First-principles data

polar orthorhombic (Pca21) Hf0.5Zr0.5O2 with Al on 6.25% of the cation sites and compensating vacancies on 1.56% of the O sites (clamped to the polar phase's (111) plane at +2% biaxial strain, in its own lowest orientation, one quasi-random Hf15Zr15Al2O63 cell) was studied in r2SCAN (remark: not checked against measurements), where its shortest edge of the pseudocubic cell equals 5.075 Å, its middle edge of the pseudocubic cell equals 5.083 Å and its longest edge of the pseudocubic cell equals 5.292 Å.

Within PBEsol, antipolar o-Hf$_{0.5}$Zr$_{0.5}$O$_{2}$ (Pbca) with 6.25% Y cation substitution compensated by 1.56% vacancies on the O sublattice (in-plane cell vectors of the polar phase's (001) plane scaled by +1% biaxial strain, own orientation of lowest energy, one special quasi-random Hf$_{15}$Zr$_{15}$Y$_{2}$O$_{63}$ cell) (remark: not checked against measurements) is found to have a shortest edge of the pseudocubic cell of 4.991 Å, a middle edge of the pseudocubic cell of 5.100 Å and a longest edge of the pseudocubic cell of 5.306 Å.

Within r2SCAN, Pca2₁ ZrO$_{2}$ (+2% biaxial strain relative to the polar phase's (111) plane, lowest-energy orientation for this phase) (remark: not checked against measurements) is found to have a shortest edge of the pseudocubic cell of 5.112 Å, a middle edge of the pseudocubic cell of 5.128 Å and a longest edge of the pseudocubic cell of 5.337 Å.

Within r²SCAN+rVV10, erbium-doped tetragonal Hf$_{0.5}$Zr$_{0.5}$O$_{2}$ (space group P42/nmc) with Er on 6.25% of its cation sites and compensating vacancies on 1.56% of its O sites (in-plane cell vectors of the polar phase's (111) plane scaled by 0% biaxial strain, own orientation of lowest energy, one special quasi-random Hf$_{15}$Zr$_{15}$Er$_{2}$O$_{63}$ cell) (remark: not checked against measurements) is found to have a shortest edge of the pseudocubic cell of 5.075 Å, a middle edge of the pseudocubic cell of 5.088 Å and a longest edge of the pseudocubic cell of 5.182 Å.

tetragonal (P42/nmc) HfO2 with Ce on 6.25% of the cation sites (clamped to the polar phase's (111) plane at +3% biaxial strain, in its own lowest orientation, one quasi-random Hf30Ce2O64 cell) was studied in PBEsol (remark: not checked against measurements; the tetragonal cell is distorted, and is tetragonal only on average), where its shortest edge of the pseudocubic cell equals 5.099 Å, its middle edge of the pseudocubic cell equals 5.136 Å and its longest edge of the pseudocubic cell equals 5.238 Å.

HfO$_{2}$:Y,Gd (antipolar Pbca, Y = 3.12% of cations, Gd = 3.12% of cations, compensating V_O = 1.56% of O sites) (cell and ions relaxed to zero stress, single Hf$_{30}$YGdO$_{63}$ SQS cell) was studied in r2SCAN (remark: not checked against measurements), where its shortest edge of the pseudocubic cell equals 5.024 Å, its middle edge of the pseudocubic cell equals 5.093 Å and its longest edge of the pseudocubic cell equals 5.246 Å.

Within HSE06, (Gd, Ta) co-doped monoclinic ZrO$_{2}$ (P21/c) with 6.25% Gd and 6.25% Ta on the cation sites (cell and ions relaxed to zero stress, single Zr$_{28}$Gd$_{2}$Ta$_{2}$O$_{64}$ SQS cell) (remark: not checked against measurements) is found to have a shortest edge of the pseudocubic cell of 5.163 Å, a middle edge of the pseudocubic cell of 5.208 Å and a longest edge of the pseudocubic cell of 5.338 Å.

Within r2SCAN, antipolar orthorhombic (Pbca) HfO2 with Zr on 75% of the cation sites, with the dopants filling adjacent cation planes in turn, normal to the polar phase's a axis (σ = 0, Zr$_{24}$Hf$_{8}$O$_{64}$ supercell) is found to have a shortest edge of the pseudocubic cell of 5.035 Å, a middle edge of the pseudocubic cell of 5.089 Å and a longest edge of the pseudocubic cell of 5.260 Å.

Within r²SCAN+rVV10, charge-compensated Sr-doped HfO$_{2}$, space group Pbcn (No. 60), 3.12% cation-site doping, 1.56% of O sites vacant (cell and ions relaxed to zero stress, single Hf$_{31}$SrO$_{63}$ SQS cell) (remark: not checked against measurements) is found to have a shortest edge of the pseudocubic cell of 4.935 Å, a middle edge of the pseudocubic cell of 5.205 Å and a longest edge of the pseudocubic cell of 5.670 Å.

Within r²SCAN+rVV10, La/F co-doped o-HfO$_{2}$ (nonpolar Pbcn, La on 3.12% of cation sites, F on 1.56% of anion sites) (cell and ions relaxed to zero stress, single Hf$_{31}$LaO$_{63}$F SQS cell) (remark: not checked against measurements) is found to have a shortest edge of the pseudocubic cell of 4.929 Å, a middle edge of the pseudocubic cell of 5.219 Å and a longest edge of the pseudocubic cell of 5.722 Å.

tetragonal (P42/nmc) Hf0.5Zr0.5O2 with Sn on 18.8% of the cation sites (stress-free, one quasi-random Hf13Zr13Sn6O64 cell) was studied in r2SCAN (remark: not checked against measurements), where its shortest edge of the pseudocubic cell equals 5.072 Å, its middle edge of the pseudocubic cell equals 5.095 Å and its longest edge of the pseudocubic cell equals 5.313 Å.

(In, Nb) co-doped monoclinic HfO$_{2}$ (P21/c) with 6.25% In and 6.25% Nb on the cation sites (cell and ions relaxed to zero stress, single Hf$_{28}$In$_{2}$Nb$_{2}$O$_{64}$ SQS cell) was studied in HSE06 (remark: not checked against measurements), where its shortest edge of the pseudocubic cell equals 5.122 Å, its middle edge of the pseudocubic cell equals 5.167 Å and its longest edge of the pseudocubic cell equals 5.304 Å.

Within r²SCAN+rVV10, monoclinic (P21/c) ZrO2 with Al on 6.25% of the cation sites, Gd on 6.25% of the cation sites and compensating vacancies on 3.12% of the O sites (stress-free, one quasi-random Zr28Al2Gd2O62 cell) (remark: not checked against measurements) is found to have a shortest edge of the pseudocubic cell of 5.133 Å, a middle edge of the pseudocubic cell of 5.212 Å and a longest edge of the pseudocubic cell of 5.302 Å.

HfO$_{2}$:Nd (12.5 cat%) in the monoclinic P21/c phase with compensating V_O on 3.12% of sites (cell and ions relaxed to zero stress, single Hf$_{28}$Nd$_{4}$O$_{62}$ SQS cell) was studied in r2SCAN (remark: not checked against measurements), where its shortest edge of the pseudocubic cell equals 5.182 Å, its middle edge of the pseudocubic cell equals 5.229 Å and its longest edge of the pseudocubic cell equals 5.342 Å.

ZrO$_{2}$:Mg (3.12 cat%) in the monoclinic P21/c phase with compensating V_O on 1.56% of sites (cell and ions relaxed to zero stress, single Zr$_{31}$MgO$_{63}$ SQS cell) was studied in r²SCAN+rVV10 (remark: not checked against measurements), where its shortest edge of the pseudocubic cell equals 5.140 Å, its middle edge of the pseudocubic cell equals 5.209 Å and its longest edge of the pseudocubic cell equals 5.305 Å.

Gd/F co-doped o-Hf$_{0.5}$Zr$_{0.5}$O$_{2}$ (nonpolar Pbcn, Gd on 3.12% of cation sites, F on 1.56% of anion sites) (cell and ions relaxed to zero stress, single Zr$_{16}$Hf$_{15}$GdO$_{63}$F SQS cell) was studied in r2SCAN (remark: not checked against measurements), where its shortest edge of the pseudocubic cell equals 4.969 Å, its middle edge of the pseudocubic cell equals 5.235 Å and its longest edge of the pseudocubic cell equals 5.727 Å.

lanthanum-doped tetragonal ZrO$_{2}$ (space group P42/nmc) with La on 12.5% of its cation sites and compensating vacancies on 3.12% of its O sites (in-plane cell vectors of the polar phase's (001) plane scaled by 0% biaxial strain, own orientation of lowest energy, one special quasi-random Zr$_{28}$La$_{4}$O$_{62}$ cell) was studied in r²SCAN+rVV10 (remark: not checked against measurements; the tetragonal cell is distorted, and is tetragonal only on average), where its shortest edge of the pseudocubic cell equals 5.140 Å, its middle edge of the pseudocubic cell equals 5.147 Å and its longest edge of the pseudocubic cell equals 5.275 Å.

Within HSE06, tetragonal ZrO$_{2}$ in P42/nmc with Al at 6.25% of the cation sites, compensating O vacancies at 1.56% and non-compensating O vacancies at 3.12% of the O sites (cell and ions relaxed to zero stress, single Zr$_{30}$Al$_{2}$O$_{61}$ SQS cell) (remark: not checked against measurements) is found to have a shortest edge of the pseudocubic cell of 5.048 Å, a middle edge of the pseudocubic cell of 5.050 Å and a longest edge of the pseudocubic cell of 5.171 Å.

Zr-doped m-HfO$_{2}$ (P21/c, 25% of cation sites) with layer-by-layer dopant filling of adjacent cation planes normal to the polar phase's c axis (σ = 0, Hf$_{24}$Zr$_{8}$O$_{64}$ supercell) was studied in r2SCAN, where its shortest edge of the pseudocubic cell equals 5.123 Å, its middle edge of the pseudocubic cell equals 5.193 Å and its longest edge of the pseudocubic cell equals 5.303 Å.

Within HSE06, Si-doped tetragonal ZrO$_{2}$ (P42/nmc) with 12.5% of the cation sites substituted (cell and ions relaxed to zero stress, single Zr$_{28}$Si$_{4}$O$_{64}$ SQS cell) (remark: not checked against measurements; the tetragonal cell is distorted, and is tetragonal only on average) is found to have a shortest edge of the pseudocubic cell of 5.033 Å, a middle edge of the pseudocubic cell of 5.043 Å and a longest edge of the pseudocubic cell of 5.253 Å.

tetragonal (P42/nmc) Hf0.5Zr0.5O2 with La on 6.25% of the cation sites and compensating vacancies on 1.56% of the O sites (clamped to the polar phase's (111) plane at +3% biaxial strain, in its own lowest orientation, one quasi-random Hf15Zr15La2O63 cell) was studied in LDA (remark: not checked against measurements; the tetragonal cell is distorted, and is tetragonal only on average), where its shortest edge of the pseudocubic cell equals 5.125 Å, its middle edge of the pseudocubic cell equals 5.137 Å and its longest edge of the pseudocubic cell equals 5.167 Å.

Pca2₁ HfO$_{2}$ with 3.12% Ca on cation sites, compensated by vacancies on 1.56% of O sites (in-plane cell vectors of the polar phase's (001) plane scaled by -2% biaxial strain, own orientation of lowest energy, one special quasi-random Hf$_{31}$CaO$_{63}$ cell) was studied in PBEsol (remark: not checked against measurements), where its shortest edge of the pseudocubic cell equals 4.921 Å, its middle edge of the pseudocubic cell equals 5.128 Å and its longest edge of the pseudocubic cell equals 5.254 Å.

monoclinic ZrO$_{2}$, space group P21/c, with Si substituted on 3.12% of the cation sublattice (cell and ions relaxed to zero stress, single Zr$_{31}$SiO$_{64}$ SQS cell) was studied in PBEsol (remark: not checked against measurements), where its shortest edge of the pseudocubic cell equals 5.119 Å, its middle edge of the pseudocubic cell equals 5.178 Å and its longest edge of the pseudocubic cell equals 5.318 Å.

monoclinic (P21/c) ZrO2 with Sr on 3.12% of the cation sites and compensating vacancies on 1.56% of the O sites (clamped to the polar phase's (001) plane at +2% biaxial strain, in its own lowest orientation, one quasi-random Zr31SrO63 cell) was studied in PBEsol (remark: not checked against measurements), where its shortest edge of the pseudocubic cell equals 5.157 Å, its middle edge of the pseudocubic cell equals 5.162 Å and its longest edge of the pseudocubic cell equals 5.372 Å.